formula & symmetry & system & theory & remark & result \\
\hline
stannic selenide & - & sheet, on the lattice of SnS2 & r²SCAN & - & lowest zone-centre optic mode frequency (negative when imaginary) 116.2 cm^-1 \\
orthorhombic Ba$_{3}$HfTi$_{2}$O$_{9}$ & Pmm2 & +0.8% uniaxial strain along [010] & r²SCAN & doubtful & hole eff. mass (directional harmonic avg.) 1.300 m0 \\
orthorhombic ordered PbS$_{0.25}$Se$_{0.375}$Te$_{0.375}$ & Pmm2 & +2% uniaxial strain along [001], other dimensions held & GGA-PBE & - & calculated E$_{gap}$ 0.7 eV \\
tetragonal La$_{2}$ScAlO$_{6}$ & P4/mmm & - & r²SCAN & doubtful & hole eff. mass (directional harmonic avg.) 1.012 m0 \\
cubic Ni$_{3}$Ge$_{5}$As$_{6}$ & I$\bar{4}$3m & - & GGA-PBE & - & magnetic moment per atom 0.0 μ_B/atom \\
LiGaO2 & Pna21 & -1.5% uniaxial strain along [010], other dimensions held & GGA-PBEsol & - & conduction-band effective mass 0.40 m0 \\
Ni3Pt & Pm-3m & on the lattice of Ni3Fe & GGA-PBEsol & doubtful & average v$_{F}$ 2.652 10⁵ m/s \\
hexagonal YLaCl$_{6}$ & P$\bar{6}$ & +1% biaxial strain in the (0001) plane & GGA-PBEsol & - & atomic volume 25 Å^3/atom \\
TiVC2 & Pmmm & - & GGA-PBEsol & - & lowest zone-centre optic mode frequency (negative when imaginary) -240.7 cm^-1 \\
orthorhombic MnSnBi & Fmmm & - & DFT-LDA & - & magnetic moment per atom 1.0 μ_B/atom \\
monoclinic AgH$_{4}$AsO$_{4}$ & P2/m & - & PBE+D3(BJ) & - & ΔE$_{f}$ -0.7 eV per atom \\
orthorhombic ordered Ta$_{0.5}$Nb$_{0.5}$P & Pmm2 & -1.5% biaxial strain in the (010) plane & r²SCAN & - & atomic volume 16 Å^3/atom \\